Ga_B in V5BGe3 (P6_3/mcm) (1 in 4) was studied in PBEsol, where its near-Fermi-level density of states (DOS, window half-width ≈ 0.4 eV) equals 0.756 states/eV per atom.
Within PBEsol, Mn_Mg in MgTaPd6 (P4/mmm) (1 in 4) is found to have a near-Fermi-level density of states (DOS, window half-width ≈ 0.4 eV) of 0.521 states/eV per atom, a spin polarisation of the electronic states near the Fermi level of 8.05 %, a net spin magnetisation per cell of 4.131 Bohr magnetons and a largest local magnetic moment (spin contribution) of 3.989 Bohr magnetons.
O_N in YTaN2 (R-3m) (1 in 14) was studied in PBEsol, where its near-Fermi-level density of states (DOS, window half-width ≈ 0.4 eV) equals 0.334 states/eV per atom.
Within HSE06, neutral Mg_Si in Mg2Si (magnesium silicide) (P4/nmm) (24-atom cell) (remark: doubtful) is found to have a near-Fermi-level density of states (DOS, window half-width ≈ 0.4 eV) of 0.235 states/eV per atom.